{"compound": "the reaction Ru(MeCp)2* + O* → Ru(MeCp)* + cyclo[C(CH3)(O)CHCHCHCH]* on Ru(0001)", "method": "optB88-vdW//rev-vdW-DF2", "remark": "this method puts whole depositions too far uphill", "ΔE_rxn (species adsorbed separately) [eV]": -0.84}
{"compound": "dissociation step *Mo(CO)5 → *Mo(CO)4 + *CO on the (111) facet of Mo", "method": "optB88-vdW//rev-vdW-DF2", "remark": "this method puts whole depositions too far uphill", "ΔE_rxn (species adsorbed separately) [eV]": -0.92}